Calculated properties

Compound, Case, Functional, Remark, "ε(+1/0) − E_VBM, 4H-SiC [eV]", "ε(0/-1) − E_VBM, 4H-SiC [eV]"
substitutional C on the Si site with added F near the SiO2/4H-SiC{0001} interface, "interface 1 (SiO2 on the silicon face, (0001), of 4H-SiC), 5.8 Å into the 4H-SiC", TASK, one site in one model; a metastable level in HSE06; the same calculation in HSE06 missed its lab check, 1.72, 1.29